Task: estimate the HSE06 with spin–orbit coupling result for Zn0.5Cd0.5Se/InP on InP(110).
Answer: valence band discontinuity ΔEv (positive if higher in the first layer) -0.424 eV, calculated energy gap of the first layer 1.75 eV and calculated energy gap of the second layer 1.38 eV